Calculated properties

RPBE//rev-vdW-DF2 gives adsorbed C6H6 on the (10-15) surface of ruthenium (surface cell area 1.69 nm²) (remark: not checked against measurements; at best metastable in rev-vdW-DF2; a forced packing, past saturation) an average adsorption energy per adsorbate at a coverage of 3.5 nm⁻² (negative if bound) of 0.53 eV.

rev-vdW-DF2 gives the ethylbenzene/Mo(110) adlayer system (1.75 nm² cell, PhEt: ethylbenzene) (remark: not checked against measurements) an average adsorption energy per adsorbate at a coverage of 0.6 nm⁻² (negative if bound) of -2.73 eV, an average adsorption energy per adsorbate at a coverage of 1.1 nm⁻² (negative if bound) of -2.69 eV, an average adsorption energy per adsorbate at a coverage of 1.7 nm⁻² (negative if bound) of -2.63 eV and an average adsorption energy per adsorbate at a coverage of 2.3 nm⁻² (negative if bound) of -2.51 eV.

rev-vdW-DF2 predicts that an adlayer of CH3 on Rh(111) (1.01 nm² cell) has an average adsorption energy per adsorbate at a coverage of 1.0 nm⁻² (negative if bound) of -2.13 eV, an average adsorption energy per adsorbate at a coverage of 3.0 nm⁻² (negative if bound) of -2.09 eV, an average adsorption energy per adsorbate at a coverage of 6.0 nm⁻² (negative if bound) of -2.05 eV, an average adsorption energy per adsorbate at a coverage of 7.0 nm⁻² (negative if bound) of -2.04 eV, an average adsorption energy per adsorbate at a coverage of 7.9 nm⁻² (negative if bound) of -2.02 eV and an average adsorption energy per adsorbate at a coverage of 8.9 nm⁻² (negative if bound) of -1.93 eV.

optB88-vdW//rev-vdW-DF2 gives adsorbed AlCl on the (111) surface of iridium (surface cell area 1.03 nm²) (remark: not checked against measurements; at best metastable in rev-vdW-DF2) an average adsorption energy per adsorbate at a coverage of 12.6 nm⁻² (negative if bound) of -2.67 eV.

r2SCAN+rVV10//rev-vdW-DF2 predicts that an adlayer of CH3 on Si-terminated hexagonal MoSi2(10-11) (1.07 nm² cell) (remark: not checked against measurements; the surface itself rearranges; at best metastable in rev-vdW-DF2; may be far too high, as forms that rebuild the surface were set aside) has an average adsorption energy per adsorbate at a coverage of 13.1 nm⁻² (negative if bound) of -1.51 eV.

rev-vdW-DF2 gives an adlayer of C6H6 on Si/Ti-terminated C54-TiSi2(131) (axes a < b < c) (1.84 nm² cell) (remark: not checked against measurements) an average adsorption energy per adsorbate at a coverage of 0.5 nm⁻² (negative if bound) of -1.47 eV, an average adsorption energy per adsorbate at a coverage of 1.1 nm⁻² (negative if bound) of -1.45 eV, an average adsorption energy per adsorbate at a coverage of 1.6 nm⁻² (negative if bound) of -1.23 eV, an average adsorption energy per adsorbate at a coverage of 2.2 nm⁻² (negative if bound) of -1.09 eV and an average adsorption energy per adsorbate at a coverage of 2.7 nm⁻² (negative if bound) of -0.99 eV.

RPBE//rev-vdW-DF2 predicts that an adlayer of iPr-dad on Al/Co-terminated CoAl(110) (1.6 nm² cell, iPr-dad: 1,4-diisopropyl-1,4-diazabutadiene) (remark: not checked against measurements; at best metastable in rev-vdW-DF2; a forced packing, past saturation) has an average adsorption energy per adsorbate at a coverage of 3.1 nm⁻² (negative if bound) of 3.02 eV.

r2SCAN+rVV10//rev-vdW-DF2 gives an adlayer of CH3 on Pt(111) (1.29 nm² cell) an average adsorption energy per adsorbate at a coverage of 10.1 nm⁻² (negative if bound) of -1.84 eV and an average adsorption energy per adsorbate at a coverage of 10.9 nm⁻² (negative if bound) of -1.69 eV.